4H-zinc sulphide, -2% [11-20] uniaxial strain | DFT (LDA) | strain energy per atom: 2.432 meV/atom | σ_uniaxial (tensile > 0): -2.096 GPa
rhombohedral In3Al2P4Sb (R3m), +1.5% biaxial strain parallel to (0001) | DFT-r2SCAN | strain energy per atom: 4.889 meV/atom | avg. in-plane stress (+ = tension): 2.030 GPa
orthorhombic CN (Pnnm), +1.6% biaxial strain parallel to (010) | MACE-MPA-0 (machine-learned potential) | strain energy per atom: 8.059 meV/atom | avg. in-plane stress (+ = tension): 12.62 GPa
InN (F-43m), -2.4% uniaxial strain along [111] | DFT-PBEsol | strain energy per atom: 5.567 meV/atom | σ_uniaxial (tensile > 0): -4.695 GPa
tetragonal HgPbSe2 (P-4m2), +3% biaxial strain parallel to (110) | DFT-PBEsol | strain energy per atom: 3.171 meV/atom | avg. in-plane stress (+ = tension): 0.489 GPa
tetragonal Mg2ZnO3 (I4/mmm), +1.6% [001] uniaxial strain | DFT-r2SCAN | strain energy per atom: 1.596 meV/atom | σ_uniaxial (tensile > 0): 3.430 GPa
B19 WIr, (010)-plane biaxial strain: -2.25%, cell clamped out of plane | SevenNet-0 (machine-learned potential) | strain energy per atom: 38.41 meV/atom | avg. in-plane stress (+ = tension): -19.01 GPa
Zn3S2Se (R3m), +1.5% biaxial strain in the (0001) plane | DFT (LDA) | strain energy per atom: 4.096 meV/atom | avg. in-plane stress (+ = tension): 2.136 GPa